DFT results

At the LAK on r2SCAN geometries level, an O atom (bonded to 1 In and 2 Ga; 2.54 Å from the defect) at an O vacancy with one H 3.3 Å away (charge -1; as H on metal; the missing O was bonded to 1 In and 2 Ga; the metals nearest to the vacant site are In at 1.5 Å, Ga at 1.7 Å, Ga at 2.7 Å, Ga at 3.5 Å and In at 3.7 Å) in amorphous In-Ga oxide (In:Ga = 1:1) (remark: such values missed their lab check; a learned potential made the glass; metals trap two of the electrons, and in HSE06 such forms are almost never as stable as charge +1) shows a quadrupole coupling C_Q of ¹⁷O of 5.09 MHz.